We ran DFT-LDA on 4Hc-tantalum(IV) selenide and found that its near-Fermi-level density of states (DOS, window half-width ≈ 0.4 eV) is 0.681 states/eV per atom.

When ordered NbW0.5Mo0.5Se4 [Pmm2] is calculated with SCAN, the near-Fermi-level density of states (DOS, window half-width ≈ 0.4 eV) is 0.381 states/eV per atom.

When WNi8 [I4/mmm] is calculated with HSE06 hybrid DFT, the average volume per atom is 10.9 Å3/atom.

When Hf5In11 [P4mm] is calculated with MACE-MPA-0 (machine-learned potential) (remark: without LO-TO splitting), the ω_max(Γ) is 153 cm-1.

When CaZnSeTe [R3m] is calculated with AM05 (remark: doubtful), the hole conductivity effective mass (directional harmonic mean) is 1.029 m_e.

When CrMoN2 [P4/mmm] is calculated with DFT (PBEsol), the unit-cell parameter a is 2.981 Å, the length of lattice vector c is 4.179 Å, the D_calc is 7.869 g/cm³, the average nearest-neighbor distance ⟨d_NN⟩ is 2.090 Å, the d_min(Mo–first shell) is 2.090 Å and the distance from molybdenum to the furthest atom in its first coordination sphere is 2.108 Å.

We ran vdW-DF-C09 on Pb3ZnSe4 [P-43m] and found that its heat of formation is -0.32 eV per atom.

We ran PET-OMAD-S+D3(BJ) (machine-learned potential) on ordered Ba0.5Sr0.5Ca2PAs [I4mm] and found that its average volume per atom is 32.8 Å3/atom.

We ran BEEF-vdW on ordered La2AgIn0.5Ga0.5 [R-3m] and found that its average volume per atom is 29.2 Å3/atom.

When caesium hexafluoroosmate(V) [R-3m] (uniaxial strain ∥ [1-100]: +1%, transverse dimensions constant) is calculated with AM05, the magnetic moment is 0.38 μB per atom.

We ran r2SCAN meta-GGA on Al2Ti2O7 [C2/c] (under 12 GPa) and found that its distance from oxygen to the furthest atom in its first coordination sphere is 1.935 Å and its relative volume change is -12.80 %.

When C3H3BrO2 [Cmc21] (under 3 GPa) is calculated with OFR2 (remark: doubtful), the average electron effective mass is 3.00 m_e.

We ran HSE06+D3 on C16H12Te2 [P21] and found that its computed minimum direct band gap is 2.777 eV and its hole conductivity effective mass (directional harmonic mean) is 2.491 m_e.

When Au2InSn [Cm] is calculated with r2SCAN meta-GGA, the D_calc is 11.27 g/cm³, the average nearest-neighbor distance ⟨d_NN⟩ is 2.816 Å, the unit-cell parameter a is 13.62 Å, the lattice parameter b is 8.055 Å, the length of lattice vector c is 7.955 Å and the lattice angle β of the conventional cell is 122.0 °.

We ran rev-vdW-DF2 on Ti2SnPtS8 [P3m1] (-2.4% isotropic strain within the (0001) plane) and found that its strain energy is 12.86 meV per atom and its average of the two in-plane principal stresses (tension taken as positive) is -4.366 GPa.

We ran HSE06 hybrid DFT on V2CoIrSi2 [P-4m2] and found that its D_calc is 8.040 g/cm³, its average nearest-neighbor distance ⟨d_NN⟩ is 2.375 Å, its unit-cell parameter a is 3.892 Å, its length of lattice vector c is 11.16 Å and its average distance from the V site to its first coordination shell is 2.600 Å.